We ran HSE06+SOC on holes in RhSi in P21/c and found that its Seebeck coefficient at 300 K (doping 1e+18 per cm³) is -4 μV/K, its Seebeck coefficient at 300 K (doping 1e+19 per cm³) is -4 μV/K, its Seebeck coefficient at 300 K (doping 1e+20 per cm³) is 1 μV/K and its Seebeck coefficient at 300 K (doping 1e+21 per cm³) is 19 μV/K. When B2 RhSc is calculated with DFT-r2SCAN, the highest phonon energy is 41 meV. We ran r2SCAN+rVV10 on Y2Se2S in Immm, No. 71 (300 K) and found that its lattice thermal conductivity (a) is 11 W/(m K), its lattice thermal conductivity (b) is 9.5 W/(m K) and its lattice thermal conductivity (c) is 4.5 W/(m K). When VZnMg6O8 in P4/mmm, No. 123 (600 K) is calculated with r2SCAN+U, the frequency below which heat is carried in 100 nm grains (50%) is 161 cm-1 and the frequency below which heat is carried in 100 nm grains (90%) is 387 cm-1. We ran r2SCAN+rVV10 on Mg4Se3S in Pmn2_1, No. 31 and found that its volume is 25.1 Å³ per atom. When Ag2BaGeTeS3 in P1, No. 1 is calculated with r2SCAN and r2SCAN+rVV10 (remark: signs depend on the cell's orientation), the Pockels coefficient (r11) is 1.23 pm/V, the Pockels coefficient (r32) is -1.03 pm/V, the Pockels coefficient (r41) is 0.94 pm/V, the Pockels coefficient (r12) is 0.92 pm/V, the Pockels coefficient (r61) is 0.41 pm/V and the Pockels coefficient (r63) is -0.31 pm/V. When K3Ta3O12B2 in P-62m, No. 189 is calculated with DFT-r2SCAN, the vibrational free energy (50 K) is 76 meV/atom, the vibrational free energy (100 K) is 74 meV/atom, the vibrational free energy (200 K) is 63 meV/atom, the vibrational free energy (298 K) is 45 meV/atom, the vibrational free energy (600 K) is -46 meV/atom and the vibrational free energy (1000 K) is -219 meV/atom. We ran HSE06+SOC on electrons in Zr3Ni4Sb2As2 in I-42m and found that its Seebeck coefficient at 900 K (doping 1e+18 per cm³) is -293 μV/K, its Seebeck coefficient at 900 K (doping 1e+19 per cm³) is -452 μV/K, its Seebeck coefficient at 900 K (doping 1e+20 per cm³) is -282 μV/K and its Seebeck coefficient at 900 K (doping 1e+21 per cm³) is -127 μV/K. When n-type carriers in Ba4Te2SeS in P2/m, No. 10 is calculated with r2SCAN+SOC, the Seebeck coefficient at 900 K (doping 1e+18 per cm³) is -641 μV/K, the Seebeck coefficient at 900 K (doping 1e+19 per cm³) is -443 μV/K, the Seebeck coefficient at 900 K (doping 1e+20 per cm³) is -250 μV/K and the Seebeck coefficient at 900 K (doping 1e+21 per cm³) is -91 μV/K. When sodium cadmium orthophosphate (NaCdPO4) in Pnma, No. 62 is calculated with DFT-r2SCAN, the energy above hull is 0.0 meV/atom, the cohesive energy is 4.63 eV/atom and the density is 4.29 g/cm³. We ran r2SCAN+U on MnCoAsO6 in C2/c, No. 15 and found that its rms displacement at 298 K (Co, a) is 0.063 Å, its rms displacement at 298 K (Co, b) is 0.063 Å, its rms displacement at 298 K (Co, c) is 0.062 Å, its rms displacement at 298 K (Mn, a) is 0.050 Å, its rms displacement at 298 K (Mn, b) is 0.049 Å and its rms displacement at 298 K (Mn, c) is 0.059 Å. When n-type carriers in Hg3Te2Cl2 in I2_13, No. 199 is calculated with r2SCAN+SOC, the Seebeck coefficient at 600 K (doping 1e+18 per cm³) is -608 μV/K, the Seebeck coefficient at 600 K (doping 1e+19 per cm³) is -410 μV/K, the Seebeck coefficient at 600 K (doping 1e+20 per cm³) is -218 μV/K and the Seebeck coefficient at 600 K (doping 1e+21 per cm³) is -71 μV/K. When RuYCaSrO6 in Pc, No. 7 (300 K) is calculated with DFT-r2SCAN, the lattice thermal conductivity (a) is 2.7 W/(m K), the lattice thermal conductivity (b) is 2.8 W/(m K) and the lattice thermal conductivity (c) is 2.6 W/(m K). When MnNiP2O7 in C2, No. 5 is calculated with r2SCAN+U and HSE06, the largest shear thickness coupling k2 is 19.1 %, the largest clamped film e31f is 1.77 C/m² and the largest harvesting figure is 23.8 GPa. When KV3O8 in P21/m is calculated with DFT-r2SCAN, the vibrational free energy (50 K) is 74 meV/atom, the vibrational free energy (100 K) is 72 meV/atom, the vibrational free energy (200 K) is 62 meV/atom, the vibrational free energy (298 K) is 45 meV/atom, the vibrational free energy (600 K) is -42 meV/atom and the vibrational free energy (1000 K) is -210 meV/atom. We ran r2SCAN+SOC on Ag5AsO4F2 in Amm2, No. 38 (remark: The undoped crystal's own electrons and holes change the coefficient by 10 μV/K or more up to 10²⁰ per cm³ at 300 K, up to 10²⁰ at 600 K and up to 10²¹ at 900 K, and the second set's often at heavier doping and lower temperature too. Those values, of which some even have their sign reversed, hang on the gap, and on giving electrons and holes the same relaxation time. r2SCAN usually makes a gap too narrow. HSE06 gives these bands a gap of 1.15 eV) and found that its undoped conductivity over relaxation time (c, 300 K) is 0.74 ×10¹⁸ per Ω m s, its undoped conductivity over relaxation time (c, 600 K) is 2.9 ×10¹⁸ per Ω m s and its undoped conductivity over relaxation time (c, 900 K) is 5.8 ×10¹⁸ per Ω m s. We ran DFT-r2SCAN on PtBaF in R-3m, No. 166 and found that its vibrational free energy (50 K) is 24 meV/atom, its vibrational free energy (100 K) is 19 meV/atom, its vibrational free energy (200 K) is -5 meV/atom, its vibrational free energy (298 K) is -41 meV/atom, its vibrational free energy (600 K) is -193 meV/atom and its vibrational free energy (1000 K) is -455 meV/atom. When mobile holes (h⁺) in monoclinic gallium sesquisulfide is calculated with HSE06+SOC, the Seebeck coefficient at 600 K (doping 1e+18 per cm³) is 699 μV/K, the Seebeck coefficient at 600 K (doping 1e+19 per cm³) is 501 μV/K, the Seebeck coefficient at 600 K (doping 1e+20 per cm³) is 306 μV/K and the Seebeck coefficient at 600 K (doping 1e+21 per cm³) is 124 μV/K. We ran r2SCAN+SOC on electrons in NaVO2F2 in P21 and found that its Seebeck coefficient at 300 K (doping 1e+18 per cm³) is -782 μV/K, its Seebeck coefficient at 300 K (doping 1e+19 per cm³) is -583 μV/K, its Seebeck coefficient at 300 K (doping 1e+20 per cm³) is -385 μV/K and its Seebeck coefficient at 300 K (doping 1e+21 per cm³) is -185 μV/K. We ran DFT-HSE06 on CaHPO4 in P1 and found that its electronic permittivity is 2.60, its refractive index is 1.61, its birefringence is 0.037, its reflectance below the gap is 0.055 and its electronic polarisability is 6.43 Å³ per formula unit. Experiment gives CaHPO4 (monetite, P-1) a refractive index of 1.614 (at 589 nm, single listed index). When n-type carriers in RbVO8I2 in P-1, No. 2 is calculated with HSE06+SOC (remark: The electrons are so heavy that they may hop rather than move in bands, which the calculation assumes), the Seebeck coefficient at 300 K (doping 1e+18 per cm³) is -711 μV/K, the Seebeck coefficient at 300 K (doping 1e+19 per cm³) is -512 μV/K, the Seebeck coefficient at 300 K (doping 1e+20 per cm³) is -314 μV/K and the Seebeck coefficient at 300 K (doping 1e+21 per cm³) is -117 μV/K. We ran r2SCAN+rVV10 and r2SCAN on Se2F in P1, No. 1 (remark: signs depend on the cell's orientation) and found that its piezoelectric stress coefficient (e31) is 0.03 C/m², its piezoelectric stress coefficient (e32) is -0.21 C/m², its piezoelectric stress coefficient (e33) is -0.15 C/m², its piezoelectric stress coefficient (e34) is -0.29 C/m², its piezoelectric stress coefficient (e35) is 0.26 C/m² and its piezoelectric stress coefficient (e36) is -0.02 C/m². We ran r2SCAN+U on Cu3TiO4 in P21/c (remark: without LO-TO splitting) and found that its top optical phonon is 745 cm⁻¹. When scheelite-type calcium selenate is calculated with DFT-r2SCAN, the rms displacement along one axis at 298 K (Ca) is 0.088 Å, the rms displacement along one axis at 298 K (Se) is 0.070 Å and the rms displacement along one axis at 298 K (O) is 0.093 Å.